{"formula": "Nb2Ti3CN4", "sg": "P-3m1", "xc": "isotropic Eliashberg theory in r2SCAN", "isotropic Eliashberg Tc [K]": 2.9}
{"formula": "Dy6ErS8", "sg": "Fm-3m", "xc": "isotropic Eliashberg theory in r2SCAN", "isotropic Eliashberg Tc [K]": 0.3}